Computed values

c-silicon, interstitial Re (Re_i), charge 0, spin 1/2, about D2 symmetry, nucleus: Si with 4 Si at 2.35 to 2.39 Å and 1 Re at 2.72 Å, 2.72 Å from the atom with the most spin, mean of 2 alike, the higher in axial coupling's size of 2 such; HSE06; Voronoi spin population of the atom 0.007 electrons; l = 0 projected spin population in the atom's PAW sphere -0.003 electrons; p-orbital spin population in the atom's PAW sphere -0.010 electrons; d contribution to the site's PAW-sphere spin magnetisation 0.007 electrons
alpha-alumina, F-Hf pair (F_O–Hf_Al), charge +1, spin 1/2, about C1 symmetry, nucleus: Al with 5 O at 1.77 to 2.03 Å, 2.8 Å from the atom with the most spin; r2SCAN on HSE06 geometries; Voronoi spin population of the atom 0.131 electrons